Within r2SCAN, W3Ti on amorphous SiO2 (remark: a learned potential made the glass) is found to have a metal gate effective work function of 3.909 eV and a work function of the separated electrode of 3.928 eV.